Simulation summary

Na2WO4 (space group Fd-3m) by r²SCAN+rVV10 -> bulk modulus 65 GPa